crystal	space group	system	functional	remark	result
orthorhombic BaP$_{4}$Te$_{2}$	Pnma	carbon on the phosphorus site ($\mathrm{C_{P}}$), 8d: 0.07, 0.01, 0.46	r²SCAN+rVV10 with HSE06 band edges	-	(1+/3+) transition level above the valence band 0.18 eV; (1+/3+) transition level below the conduction band 1.53 eV; (0/1+) donor level above the valence band 0.27 eV; (0/1+) donor level below the conduction band 1.44 eV; (1-/0) acceptor level above the valence band 0.54 eV; (1-/0) acceptor level below the conduction band 1.16 eV
bridgmanite (magnesium metasilicate)	Pnma	phosphorus on the silicon site ($\mathrm{P_{Si}}$)	DD-RSH-CAM	-	(1-/1+) transition level above the valence band 6.80 eV; (1-/1+) transition level below the conduction band 3.07 eV
monoclinic Ba$_{3}$Sb$_{2}$S$_{7}$	C2/c	fluorine on the sulfur site ($\mathrm{F_{S}}$), 8f site at (0.25, 0.1, 0.63)	hybrid DFT (HSE06)	-	(1-/1+) transition level above the valence band 1.37 eV; (1-/1+) transition level below the conduction band 1.41 eV
orthorhombic AgZnPS$_{4}$	Pna2$_{1}$	fluorine on the sulfur site ($\mathrm{F_{S}}$), Wyckoff position 4a (0.17, 0.95, 0.85)	hybrid DFT (HSE06)	-	(1-/1+) transition level above the valence band 2.02 eV; (1-/1+) transition level below the conduction band 1.37 eV
monoclinic calcium magnesium metasilicate	C2/c	oxygen-site vacancy ($\mathrm{V_{O}}$), 8f site at (0.13, 0.1, 0.69)	hybrid DFT (HSE06)	further charges may be stable	(0/2+) transition level above the valence band 3.69 eV; (0/2+) transition level below the conduction band 2.81 eV
monoclinic IGZO	P2/m	vacancy–lithium defect pair ($\mathrm{V_{In}}$–$\mathrm{Li_{Zn}}$), ordered alloy structure	DFT (r2SCAN)	the host may rearrange around Li_Zn–v_In(-1); Li_Zn–v_In can rearrange into a lower defect	(3-/1-) transition level above the valence band 0.69 eV
chalcopyrite copper gallium sulfide	I$\bar{4}$2d	silicon on the gallium site ($\mathrm{Si_{Ga}}$)	r²SCAN with HSE06 band edges	further charges may be stable	(1-/1+) transition level above the valence band 2.12 eV; (1-/1+) transition level below the conduction band 0.03 eV
orthorhombic BaTeS$_{3}$	Pnma	cobalt on the tellurium site ($\mathrm{Co_{Te}}$)	r²SCAN+rVV10 with HSE06 band edges	-	(1-/0) acceptor level above the valence band 1.18 eV; (1-/0) acceptor level below the conduction band 1.50 eV; (2-/1-) double acceptor level above the valence band 1.71 eV; (2-/1-) double acceptor level below the conduction band 0.97 eV